Simulation summary

formula; space group; system; method; remark; WF [eV]
Pd8SbP2; C2/m; (100) surface, 7.1 Å film; DFT-PBEsol; doubtful: this method may have relaxed the cell to another structure than the given one; 4.71